Calculated properties

Within HSE06 ΔSCF on r2SCAN+rVV10 geometries, a Br atom (bonded to Ta of the surface; accepting an H bond from O) of reacted HBr (split into Br (on Ta) and H (on O)) on amorphous Ta<sub>2</sub>O<sub>5</sub> surface with OH at an areal density of 4.7 nm⁻² (coverage 0.79 per nm²) (remark: not checked against measurements; one small patch, and a learned potential made the glass; the surface is metastable, as it has a lower form; other products may be lower) is found to have a core-level Br 3d5/2 binding-energy shift (relative to Br bonded to H in gaseous HBr) of -4.18 eV.
A Ru atom (bonded to 6 C, and to 4 Mo of the surface) of intact adsorbed RuCp2 on adsorbate-free Mo (110) facet (coverage 0.89 per nm²) was studied in RPBE ΔSCF on r2SCAN+rVV10 geometries (remark: its lab check passed, but had no case like this; partly dissociated, with a bond stretched by over 18%; its calibration, in a metal, may not carry over; less sure for a transition metal in a compound), where its core-level Ru 3d5/2 binding energy (from the Fermi level, calibrated to one measured line) equals 279.76 eV.
Within ωB97M-V/SMD//B3LYP-D4, the second transition state in the aqueous cleavage of the Si-O bond of Si(OH)3-OSi(OH)3 (a cluster model of SiO2) by H3PO4 (1 further explicit water, etchant at 1 mol/L, associative path; at this point: 2 H transfers) is found to have a Si-O Wiberg bond order (bond to the leaving group) of 0.44, an intrinsic atomic orbital charge on the central Si of 1.87 e and an intrinsic atomic orbital charge on the leaving O of -0.94 e.
the surface reaction CH₃C(O)CHCCCH* + O* ⟶ CH₂C(O)CHCCCH* + OH* on the Rh(100) slab was studied in optB88-vdW//rev-vdW-DF2 (remark: not checked against measurements), where its reaction energy (each species adsorbed separately) equals -0.18 eV.
Within DFT-r2SCAN, a pair made of substitutional Be on the Si site and an O interstitial defect in 4H-silicon carbide (4H polytype, charge 0, Cs symmetry, atom: the defect's O, with 1 Be and 2 C as neighbours) is found to have an on-site force constant (stiffest axis, with all other atoms held) of 34.7 eV/Å², an on-site force constant (middle axis, with all other atoms held) of 13.4 eV/Å² and an on-site force constant (softest axis, with all other atoms held) of 4.39 eV/Å².
Within binary-encounter-Bethe (BEB) theory on G0W0 levels//ωB97X-D3(BJ), gaseous MgH(NEtMe) (name: (ethylmethylamido)hydridomagnesium) (remark: not checked against measurements) is found to have a total electron-impact ionization cross section at 50 eV of 14.7 Å², a total electron-impact ionization cross section at 70 eV of 15.1 Å², a total electron-impact ionization cross section at 100 eV of 14.4 Å², a total electron-impact ionization cross section at 200 eV of 11.1 Å², a total electron-impact ionization cross section at 500 eV of 6.38 Å² and a total electron-impact ionization cross section at 1000 eV of 3.83 Å².
Within LAK on r2SCAN geometries, an In atom (bonded to 4 O; to 6 O without the defect; 2.78 Å from the defect) at an O vacancy (charge 0; the missing O was bonded to 4 In; nearest metals In at 1.7 Å, In at 2.2 Å, In at 2.4 Å, In at 2.8 Å and In at 3.3 Å) in indium gallium oxide (amorphous, 3 In per 1 Ga) (remark: such values missed their lab check, which had only other elements; a learned potential made the glass; it may ionize in a larger cell) is found to have a quadrupole coupling C_Q of ¹¹⁵In of -364 MHz.
Within ωB97X-D3(BJ), the gas-phase activation of HI by Ir(Me-amd)(CO)<sub>2</sub> to give the oxidative addition product IrH(Me-amd)I(CO)<sub>2</sub> (Me-amd: N,N'-dimethylacetamidinate) (remark: the path may end in a higher isomer of the product) is found to have a reaction entropy at 298 K and 1 bar of -166.8 J/(mol K) and a zero-point contribution to the reaction enthalpy of 13.9 kJ/mol.
An O atom (bonded to 3 In and 1 Zn at 2.07 to 2.20 Å) in indium zinc oxide (amorphous, 2 In per 1 Zn) (defect-free, quenched sample 8) was studied in HSE06 on r2SCAN geometries (remark: such values missed their lab check; a learned potential made the glass), where its quadrupole coupling C_Q of ¹⁷O equals 3.45 MHz.
Within RPBE//r2SCAN+rVV10, the reaction Co* + Cl* + C2H6(g) → Co(C2H5)* + HCl(g) at the added Co atom (originally bonded to 4 Cl) on CoCl2(10-14) with one added CoCl2 unit (1.49 nm² cell) (remark: not checked against measurements; another spin state is close in energy; its electronic state is in doubt) is found to have a reaction energy of the ligand's uptake of 1.39 eV.
Within ωB97M-V/C-PCM//B3LYP-D4, the aqueous-phase reaction of OH⁻/N(CH<sub>3</sub>)<sub>4</sub>⁺ with the low-k OSG model cluster Si(CH<sub>3</sub>)<sub>2</sub>(OH)–OSi(OH)<sub>3</sub> that breaks the Si–O bond (3 further explicit waters, etchant at 1 mol/L, its parts already together, associative path) (remark: this method missed its lab check) is found to have a Gibbs energy barrier at 25 °C (largest rise from the reactants or any minimum reached first) of 86.8 kJ/mol and a log10 of the Eyring rate per bond in s⁻¹ (25 °C, 1 mol/L of preassociated etchant) of -2.4.
Within rev-vdW-DF2, the band of the Hf-Cl stretch of Cl bonded to Hf (the lower in wavenumber of 2 such; one mode per cell) at the reacting site after the step HfCl4 → HfCl3* + Cl* on bare InAs(110) (1.6 nm² cell) (remark: the product may have lower forms) is found to have a mean length of the stretching bonds of 2.340 Å.
the aqueous cleavage of the In-O bond of In(OH)2(H2O)-OZn(OH)(H2O)2 (a cluster model of an oxide of In, Ga, Zn or Sn, such as IGZO or ITO) by F⁻ (3 further explicit waters, etchant at 1 mol/L, a path on which the metal first binds the new group) was studied in ωB97M-V/SMD//B3LYP-D4 (remark: this method missed its lab check; includes the metal's uptake of water; the metal may hold too few waters; forms with a further bridge, which can be much lower, were left out), where its Gibbs energy of the first transition state relative to the separated reactants (In-F forms, 25 °C) equals 17.5 kJ/mol, its Gibbs energy of the first intermediate relative to the separated reactants (with the bond whole and a new group other than water on the metal, 25 °C) equals -9.5 kJ/mol, its Gibbs energy of the second transition state relative to the separated reactants (2 H transfers, 25 °C) equals 24.6 kJ/mol, its Gibbs energy of the second intermediate relative to the separated reactants (with the bond whole and a new group other than water on the metal, 25 °C) equals 17.4 kJ/mol and its Gibbs energy of the third transition state relative to the separated reactants (In-O breaks, 25 °C) equals 26.1 kJ/mol.
anatase TiO2 with 1 Bi for Ti and 1 Ta for Ti in 16 formula units (lowest arrangement found, stress-free) was studied in r2SCAN+rVV10 (remark: this method missed its lab check; the rutile cell can't hold a distortion that may lower it; these methods wrongly put other TiO2 phases below rutile), where its energy relative to the rutile phase equals 20.2 meV per formula unit.
Nb on Ag's site at the intrinsic stacking fault on (111) in Ag (Fm-3m) was studied in PBEsol on r2SCAN geometries (remark: not checked against measurements; this method finds another magnetic state), where its segregation energy (on the site nearest the fault plane, negative if bound) equals 0.073 eV and its segregation energy (on the lowest site near the fault, negative if bound) equals 0.005 eV.
Within TASK, a Ga vacancy with added H near the interface of amorphous SiO2 on β-Ga2O3(-201) (2.5 Å into the β-Ga2O3 from interface 1) (remark: one site in one model; a metastable level in HSE06; includes a wider rearrangement of the stack; the same calculation in HSE06 missed its lab check) is found to have a transition level above valence band of β-Ga2O3 (0/-1) of 1.31 eV.
Within DFT-r2SCAN, an additional iridium atom in the amorphous SrTiO<sub>3</sub> matrix (charge 0, mean over cells' lowest sites) (remark: a learned potential made the glass) is found to have a Bader charge of Ir of -0.08 e and a net spin moment of 1 μB.
Substitutional Ir on the Ga site in zinc-blende gallium phosphide (F-43m) (in its lowest form at each charge) was studied in DD-r2SCAN (remark: the spin is unsure; not checked against measurements), where its isotropic principal value of the elastic dipole (positive if it expands the crystal) (charge -1, Fermi level at the valence band top) equals -1.6 eV.
Within r2SCAN ΔSCF on r2SCAN+rVV10 geometries, an N atom (in C6H18HfN3; bonded to 2 C and Hf, and to Zr of the surface) of the adsorbed product of the step O-H* + Hf(NMe2)4 → O-Hf(NMe2)3* + HNMe2 on hydroxylated monoclinic ZrO<sub>2</sub>(001) surface (7.5 bridging OH/nm²) (coverage 0.93 per nm²) (remark: its lab check passed, but had no case like this; the product may have lower forms) is found to have a core-level N 1s binding energy (from the vacuum level of the adsorbate-free surface, calibrated to one measured line) of 402.82 eV.
Within DFT-HSE06, a pair made of substitutional Mg on the Al site and substitutional Mg on the Al site in sapphire (alumina) (in its lowest form at each charge) (remark: not checked against measurements) is found to have a transition level above valence band (0/-1) of 0.86 eV, a pressure coefficient of the transition level's height above the valence band (0/-1) of -2 meV/GPa and a pressure coefficient of the transition level's depth below the conduction band (0/-1) of 53 meV/GPa.
Within LAK ΔSCF on r2SCAN geometries, an O atom (neighbours In at 2.07 Å (which has 6 O), In at 2.16 Å (6 O), In at 2.23 Å (6 O), In at 2.41 Å (6 O)) in amorphous phase of In-Ga-Zn-O with 4:1:1 cation stoichiometry (defect-free, quenched sample 7) (remark: not checked against measurements; a learned potential made the glass) is found to have a core-level O 1s binding-energy shift (relative to its element's mean in the defect-free film) of -0.86 eV.
Within rev-vdW-DF2, HCOOH* dissociation to HCOO* and H* on the Ir(211) surface with 1.6 preadsorbed EtCp ligands per nm² (1.82 nm² cell) (remark: this method missed its lab check on clean surfaces' barriers) is found to have an activation barrier from the adsorbed reactant of 0.11 eV and a reverse activation barrier from the separately adsorbed products of 1.32 eV.
Ag on Hf's site in monoclinic HfO2 (P21/c) (charge +2, spin 1/2, about C1 symmetry, nucleus: O with 1 Ag at 2.10 Å and 3 Hf at 2.23 to 2.50 Å, 2.56 Å from the atom with the most spin) was studied in DFT-HSE06, where its isotropic ¹⁷O hyperfine coupling a equals -15.3 MHz, its axial ¹⁷O hyperfine coupling b (A∥ = a + 2b) equals -10.4 MHz, its quadrupole coupling eQVzz/h of ¹⁷O equals -7.78 MHz, its field-gradient asymmetry η equals 0.22, its net spin on the atom (in its Voronoi cell) equals 0.077 electrons and its net s spin on the atom (in its PAW sphere) equals 0.002 electrons.
A F interstitial defect in B-niobium pentoxide was studied in DFT-HSE06 (remark: the guest may have taken a host atom's site), where its distance from the F atom to its nearest neighbour, Nb (charge +4) equals 2.02 Å, its distance from the F atom to its nearest neighbour, Nb (charge +2) equals 2.03 Å and its distance from the F atom to its nearest neighbour, Nb (charge +1) equals 2.01 Å.